{"formula": "SmRh", "sg": "Pm-3m", "xc": "r2SCAN", "CIELAB lightness L*": 72, "a* (CIELAB colour)": 6, "CIELAB yellow-blue coordinate b*": 4, "C*ab": 7}
{"formula": "YV₂Si₂", "sg": "I4/mmm", "xc": "r2SCAN", "CIELAB lightness L*": 77, "a* (CIELAB colour)": 1, "CIELAB yellow-blue coordinate b*": 2, "C*ab": 2}
{"formula": "CsGaSnTe₃", "sg": "Cmcm", "xc": "r2SCAN+rVV10", "CIELAB lightness L*": 64, "a* (CIELAB colour)": 3, "CIELAB yellow-blue coordinate b*": -3, "C*ab": 4}
{"formula": "YHfZn₄", "sg": "Pmmm", "xc": "r2SCAN", "CIELAB lightness L*": 75, "a* (CIELAB colour)": 3, "CIELAB yellow-blue coordinate b*": 12, "C*ab": 13}
{"formula": "LaIn₅Al", "sg": "P4/mmm", "xc": "r2SCAN", "CIELAB lightness L*": 86, "a* (CIELAB colour)": 1, "CIELAB yellow-blue coordinate b*": 4, "C*ab": 4}
{"formula": "Sc₃RuAl₃Ge₂", "sg": "P-62m", "xc": "r2SCAN", "CIELAB lightness L*": 74, "a* (CIELAB colour)": 4, "CIELAB yellow-blue coordinate b*": -5, "C*ab": 7}
{"formula": "Zr₂Au", "sg": "C2/m", "xc": "r2SCAN", "CIELAB lightness L*": 80, "a* (CIELAB colour)": 0.00, "CIELAB yellow-blue coordinate b*": -1, "C*ab": 1}
{"formula": "Sr₃Fe₂RhO₉", "sg": "P4/mmm", "xc": "r2SCAN+U", "CIELAB lightness L*": 60, "a* (CIELAB colour)": 9, "CIELAB yellow-blue coordinate b*": 7, "C*ab": 11}
{"formula": "CaMg₂AgAu₄", "sg": "R-3m", "xc": "r2SCAN", "CIELAB lightness L*": 89, "a* (CIELAB colour)": -1, "CIELAB yellow-blue coordinate b*": 7, "C*ab": 7}
{"formula": "YRuSi2", "sg": "P21/m", "xc": "r2SCAN", "CIELAB lightness L*": 70, "a* (CIELAB colour)": -2, "CIELAB yellow-blue coordinate b*": 1, "C*ab": 2}
{"formula": "Y₂Cu₂Sn₃", "sg": "Cmcm", "xc": "r2SCAN", "CIELAB lightness L*": 78, "a* (CIELAB colour)": 1, "CIELAB yellow-blue coordinate b*": 1, "C*ab": 2}
{"formula": "LaAu₂Al", "sg": "R-3m", "xc": "r2SCAN", "CIELAB lightness L*": 75, "a* (CIELAB colour)": 3, "CIELAB yellow-blue coordinate b*": 2, "C*ab": 4}